With DFT (r2SCAN), we obtain for H_O (one H on an O site) in amorphous In-Al-Zn oxide with In:Al:Zn = 3:1:2 (charge +1, with H bonded to In at 1.85 Å, In at 1.97 Å, and 2.56 Å from the nearest O) (remark: a learned potential made the glass; this method's wavenumbers just missed their lab check) a frequency of the highest harmonic H mode of 1505 1/cm and a Bader net charge on hydrogen of -0.45 e.